First-principles data

Formula; Space group; Case; Method; Result
(100)-oriented CoPTe surface; Pmn2₁; slab thickness = 5.4 Å; DFT (r2SCAN); density of states within about 0.2 eV of the Fermi level 0.539 states/eV per atom
(112̄0)-oriented Cu₄Ag₂Ni surface; R3m; slab thickness = 6.6 Å; DFT-PBEsol; "density of states within about 0.2 eV of the Fermi level 0.495 states/eV per atom; spin polarisation near the Fermi level -22.49 %; largest spin moment on one atom 0.439 μB"
AlNiTh; P6̄2m; -; MGGAC; density of states within about 0.2 eV of the Fermi level 0.391 states/eV per atom
(001)-oriented Ir₂Nb surface; I4₁/amd; slab thickness = 6.0 Å; DFT (LDA); density of states within about 0.2 eV of the Fermi level 1.085 states/eV per atom
(100)-oriented AgNbHf surface; P4/nmm; slab thickness = 8.5 Å; DFT (r2SCAN); density of states within about 0.2 eV of the Fermi level 0.787 states/eV per atom
Cu₅Pd; Cmmm; -; r2SCAN+SOC; density of states within about 0.2 eV of the Fermi level 0.292 states/eV per atom
AlZn₂PdY₄; -; (101̄0)-oriented film, t_film ≈ 7 Å, surface ∥ parent {211}_cubic, outermost Al → Sn; SG4; density of states within about 0.2 eV of the Fermi level 0.841 states/eV per atom
(001)-oriented Cu₂Ti₃O surface; P4₁32; slab thickness = 5.0 Å; hybrid DFT (HSE06); density of states within about 0.2 eV of the Fermi level 0.448 states/eV per atom
(110)-oriented Ru₅TiSi₄ surface; P4/mmm; slab thickness = 8.3 Å; hybrid DFT (HSE06); density of states within about 0.2 eV of the Fermi level 0.282 states/eV per atom
Al₂Ir₂La; -; (100)-oriented film, thickness: approx. 8 Å, indexing: ordered cell, substitution: Ga for outermost Al; DFT (r2SCAN); density of states within about 0.2 eV of the Fermi level 0.539 states/eV per atom
Ni₂CeP₂; I4/mmm; -; PBEsol+SOC; density of states within about 0.2 eV of the Fermi level 1.204 states/eV per atom
Pt7Ni2; -; (11-20) film, about 7 Å thick ({211} on the underlying cubic axes), with Ir for the outermost Pt; DFT (LDA); "density of states within about 0.2 eV of the Fermi level 1.719 states/eV per atom; spin polarisation near the Fermi level -21.76 %; largest spin moment on one atom 0.764 μB"